Calculated properties

Task: estimate the DFT-PBEsol result for AlP (P42/mnm).
Answer: cell volume per atom 21.4 Å3/atom